amorphous SiO₂ with 1.4 × 10¹⁴ free OH groups/cm², etch step (*O)2SiF2 + HF(g) + NH3(g) → (*O)SiF3 + *OH + NH3(g) (HF breaking the Si-O back bond, with NH3 as the proton's relay; once the site has reacted with 1 HF), at the Si that starts bonded to F at 1.58, F at 1.58, O at 1.59 and O at 1.61 Å, whose 1.59 Å bond breaks, 1.45 nm² cell / transition-state theory on RPBE//r2SCAN+rVV10 (remark: r2SCAN+rVV10 missed its lab check on barriers; a barrierless path may exist; one patch of a glass that a learned potential made; one site of one small amorphous model; other bonds change too; the saddle may be that of another motion; the surface is metastable, as it has a lower form; this method's largest rise lies between other states) / log10 of the barrier-crossing rate constant in s⁻¹, from an intermediate, at 25 °C 8.3 / log10 of the barrier-crossing rate constant in s⁻¹, from an intermediate, at 250 °C 10.9